First-principles data

When Sr$_2$NiAl$_6$O$_{12}$ [R$\bar{3}$, no. 148] is calculated with PBE+U, the volume per atom is 13 Å³ per atom.
We ran LDA on ScGe$_2$SbS$_5$ [P3m1, no. 156] (remark: without LO-TO splitting) and found that its highest phonon wavenumber at q = 0 (without LO–TO splitting) is 336 cm-1.